Simulation summary

A (110)-oriented surface of Na4Pd2O (I4/mmm, tetragonal) was studied in r²SCAN, where its surface energy per unit area equals 0.5 J m-2. A (21-30)-oriented surface of Li2RuSi3 (P63/mmc, hexagonal) was studied in r²SCAN, where its surface energy per unit area equals 0.9 J m-2.